Calculated properties

formula; system; functional; remark; result
amorphous In-Ga oxide (In:Ga = 1:1); "O atom (bonded to 3 In and 1 Ga; 3.97 Å from the defect) at interstitial H (charge +1; as a hydroxyl; nearest metals In at 2.5 Å, Ga at 2.7 Å, In at 2.7 Å, In at 2.8 Å and Ga at 2.9 Å)"; DFT-r2SCAN; "such values missed their lab check; a learned potential made the glass"; "¹⁷O quadrupole coupling constant (C_Q) -2.58 MHz; ηQ 0.61"
gallium zinc oxide (amorphous, 1 Ga per 2 Zn); O atom (bonded to 1 Ga and 3 Zn at 1.85 to 2.10 Å) (the highest in coupling of 3 such), defect-free, melt-quenched sample 7; LAK on r²SCAN geometries; "such values missed their lab check; a learned potential made the glass"; ¹⁷O quadrupole coupling constant (C_Q) 2.65 MHz
indium gallium oxide (amorphous, 1 In per 5 Ga); "O atom (bonded to 3 Ga; 2.79 Å from the defect) at an O vacancy holding one H (charge +1; as H on metal; the missing O was bonded to 3 Ga; nearest metals Ga at 1.9 Å, Ga at 2.1 Å, Ga at 2.4 Å, Ga at 3.4 Å and Ga at 3.6 Å)"; DFT-r2SCAN; "such values missed their lab check; a learned potential made the glass; includes a lasting rearrangement of the glass"; "¹⁷O quadrupole coupling constant (C_Q) 5.48 MHz; ηQ 0.33"
gallium zinc oxide (amorphous, 5 Ga per 1 Zn); O atom (bonded to 2 Ga and 1 Zn at 1.81 to 2.09 Å), defect-free, melt-quenched sample 8; r²SCAN with semicore states; "such values missed their lab check; a learned potential made the glass"; ¹⁷O quadrupole coupling constant (C_Q) 5.24 MHz
indium gallium oxide (amorphous, 1 In per 2 Ga); O atom (bonded to 2 Ga at 1.77 to 1.78 Å), defect-free, melt-quenched sample 8; r²SCAN with semicore states; "such values missed their lab check; a learned potential made the glass; the sign means little, as η is near 1"; ¹⁷O quadrupole coupling constant (C_Q) -5.06 MHz
indium gallium oxide (amorphous, 3 In per 1 Ga); "O atom (bonded to 4 In; 3.71 Å from the defect) at interstitial H (charge +1; as a hydroxyl; nearest metals In at 2.6 Å, In at 2.6 Å, In at 2.6 Å, In at 2.8 Å and In at 3.2 Å)"; LAK on r²SCAN geometries; "such values missed their lab check; a learned potential made the glass; includes a lasting rearrangement of the glass"; ¹⁷O quadrupole coupling constant (C_Q) -1.22 MHz
amorphous In-Ga-Zn-O (In:Ga:Zn = 1:1:2); "O atom (bonded to 1 In and 2 Ga; 3.39 Å from the defect) at an O vacancy (charge +2; the missing O was bonded to 2 Ga and 1 Zn; nearest metals Zn at 2.6 Å, Ga at 2.9 Å, Ga at 3.0 Å, Zn at 3.1 Å and Zn at 3.2 Å)"; LAK on r²SCAN geometries; "such values missed their lab check; a learned potential made the glass; includes a lasting rearrangement of the glass"; ¹⁷O quadrupole coupling constant (C_Q) 6.34 MHz
indium gallium oxide (amorphous, 2 In per 1 Ga); "O atom (bonded to 3 In and 1 Ga; 3.99 Å from the defect) at an O vacancy (charge 0; the missing O was bonded to 4 In; nearest metals In at 1.6 Å, In at 2.2 Å, In at 2.2 Å, In at 2.6 Å and In at 3.6 Å)"; DFT-r2SCAN; "such values missed their lab check; a learned potential made the glass"; "¹⁷O quadrupole coupling constant (C_Q) -0.95 MHz; ηQ 0.66"
amorphous In-Ga-Zn oxide (In:Ga:Zn = 1:2:1); O atom (bonded to 1 Ga and 3 Zn at 1.87 to 2.06 Å), defect-free, quenched sample 7; r²SCAN with semicore states; "such values missed their lab check; a learned potential made the glass"; ¹⁷O quadrupole coupling constant (C_Q) -2.78 MHz
amorphous In-Ga-Zn-O (In:Ga:Zn = 2:1:3); O atom (bonded to 2 Ga and 1 Zn at 1.82 to 1.97 Å), defect-free, melt-quenched sample 6; LAK on r²SCAN geometries; "such values missed their lab check; a learned potential made the glass"; ¹⁷O quadrupole coupling constant (C_Q) 4.92 MHz
amorphous Ga2O3; "O atom (bonded to 3 Ga; 2.72 Å from the defect) at an O vacancy with one H 2.3 Å away (charge -1; as H on metal; the missing O was bonded to 3 Ga; the metals nearest to the vacant site are Ga at 1.0 Å, Ga at 1.7 Å, Ga at 3.0 Å, Ga at 3.5 Å and Ga at 3.6 Å)"; DFT-r2SCAN; "such values missed their lab check; a learned potential made the glass; metals trap two of the electrons; includes a lasting rearrangement of the glass"; "¹⁷O quadrupole coupling constant (C_Q) 5.83 MHz; ηQ 0.43"
amorphous In-Ga-Zn-O (In:Ga:Zn = 1:4:1); "O atom (bonded to 2 Ga and 1 Zn; to 2 Ga and 2 Zn without the defect; 3.24 Å from the defect) at interstitial H (charge -1; as a hydroxyl; nearest metals Zn at 2.7 Å, In at 2.7 Å, In at 3.1 Å, Zn at 3.2 Å and Ga at 3.3 Å)"; HSE06 on r²SCAN geometries; "such values missed their lab check; a learned potential made the glass; metals trap two of the electrons, and in HSE06 such forms are almost never as stable as charge +1; the sign means little, as η is near 1"; ¹⁷O quadrupole coupling constant (C_Q) 5.04 MHz
amorphous In-Ga-Zn-O (In:Ga:Zn = 4:1:1); "O atom (bonded to 3 In and 1 Ga; 3.32 Å from the defect) at an O vacancy (charge 0; the missing O was bonded to 3 In; nearest metals In at 1.5 Å, In at 2.3 Å, In at 2.8 Å, In at 3.8 Å and In at 3.9 Å)"; DFT-r2SCAN; "such values missed their lab check; a learned potential made the glass; includes a lasting rearrangement of the glass"; "¹⁷O quadrupole coupling constant (C_Q) -3.13 MHz; ηQ 0.25"
amorphous In-Ga-Zn-O (In:Ga:Zn = 5:1:3); "O atom (bonded to 3 In; to 4 In without the defect; 3.26 Å from the defect) at interstitial H (charge +1; as a hydroxyl; nearest metals In at 2.5 Å, Ga at 2.5 Å, Zn at 2.9 Å, In at 2.9 Å and In at 3.1 Å)"; HSE06 on r²SCAN geometries; "such values missed their lab check; a learned potential made the glass; includes a lasting rearrangement of the glass"; ¹⁷O quadrupole coupling constant (C_Q) 4.60 MHz
amorphous Ga-Zn oxide (Ga:Zn = 1:1); "O atom (neighbours Zn at 1.91 Å (which has 4 O), Zn at 1.95 Å (3 O), Zn at 2.04 Å (4 O), Zn at 2.07 Å (4 O); 2.75 Å from the defect) at an O vacancy with one H 2.2 Å away (charge -1; as H on metal; the missing O was bonded to 2 Ga and 2 Zn; the metals nearest to the vacant site are Ga at 1.4 Å, Ga at 1.6 Å, Zn at 2.1 Å, Zn at 2.6 Å and Zn at 2.7 Å)"; LAK on r²SCAN geometries; "such values missed their lab check; a learned potential made the glass; metals trap two of the electrons"; "¹⁷O quadrupole coupling constant (C_Q) 2.20 MHz; ηQ 0.79"
gallium zinc oxide (amorphous, 1 Ga per 5 Zn); O atom (bonded to 4 Zn at 1.90 to 2.10 Å), defect-free, melt-quenched sample 4; r²SCAN with semicore states; "such values missed their lab check; a learned potential made the glass"; ¹⁷O quadrupole coupling constant (C_Q) 2.63 MHz